| Crystal | Method | Remark | Calculated forbidden gap width of the dielectric [eV] |
|---|---|---|---|
| GaN with an a-B0.7Hf0.3O1.65 overlayer | dielectric-dependent PBE0 | a learned potential made the glass | 8.390 |
| GaN with an a-Mg0.8Zn0.2O0.73N0.18 overlayer | dielectric-dependent PBE0 | a learned potential made the glass | 3.351 |
| GaN with an a-SiO2 overlayer | dielectric-dependent PBE0 | a learned potential made the glass | 9.830 |
| 4H-SiC with an a-Y0.8Ta0.2O1.7 overlayer | dielectric-dependent PBE0 | a learned potential made the glass | 5.838 |
| amorphous Be0.5Lu0.5O0.76N0.33 on Si | dielectric-dependent PBE0 | a learned potential made the glass; this method failed its lab check | 4.490 |
| amorphous Al0.7Ga0.3O1.29N0.14 on 4H-SiC | dielectric-dependent PBE0 | a learned potential made the glass | 5.508 |
| Si with an a-Lu0.7Hf0.3O1.65 overlayer | dielectric-dependent PBE0 | a learned potential made the glass; this method failed its lab check | 5.792 |
| GaN with an a-Y0.8Nb0.2O1.7 overlayer | dielectric-dependent PBE0 | a learned potential made the glass | 5.603 |
| ML MoS2 with an a-BeO overlayer | dielectric-dependent PBE0 | a learned potential made the glass; this method failed its lab check | 8.335 |
| amorphous Nb0.7Tm0.3O2.2 on Si | dielectric-dependent PBE0 | a learned potential made the glass; this method failed its lab check; 4f levels left out | 5.432 |
| 4H-SiC with an a-Ti0.6Nb0.4O2.2 overlayer | dielectric-dependent PBE0 | a learned potential made the glass | 5.000 |
| GaN with an a-Mg0.7B0.3O0.99N0.11 overlayer | dielectric-dependent PBE0 | a learned potential made the glass | 6.228 |
| amorphous Ti0.7Ba0.3O1.7 on 4H-SiC | dielectric-dependent PBE0 | a learned potential made the glass | 5.392 |
| amorphous B1O0.33N0.78 on 4H-SiC | dielectric-dependent PBE0 | a learned potential made the glass | 6.172 |
| ML WSe2 with an a-Ga0.9Y0.1O0.91N0.39 overlayer | dielectric-dependent PBE0 | a learned potential made the glass; this method failed its lab check | 3.528 |
| GaN with an a-Nb0.8Al0.2O2.3 overlayer | dielectric-dependent PBE0 | a learned potential made the glass | 5.492 |
| GaN with an a-Ga0.7Al0.3O0.91N0.39 overlayer | dielectric-dependent PBE0 | a learned potential made the glass | 4.031 |
| 4H-SiC with an a-Mg2Nb2O7 overlayer | dielectric-dependent PBE0 | a learned potential made the glass | 5.680 |
| Ga2AsSb with an a-SrO overlayer | dielectric-dependent PBE0 | a learned potential made the glass; this method failed its lab check | 4.125 |
| amorphous ScYO3 on GaN | dielectric-dependent PBE0 | a learned potential made the glass | 5.881 |
| Ge with an a-La0.7Al0.3O1.5 overlayer | dielectric-dependent PBE0 | a learned potential made the glass; this method failed its lab check | 5.506 |
| ML WS2 with an a-Ta2O5 overlayer | dielectric-dependent PBE0 | a learned potential made the glass; this method failed its lab check | 5.679 |
| amorphous Mg2Y2O5 on 4H-SiC | dielectric-dependent PBE0 | a learned potential made the glass | 5.671 |
| amorphous Hf0.8Ti0.2O2 on 4H-SiC | dielectric-dependent PBE0 | a learned potential made the glass | 5.593 |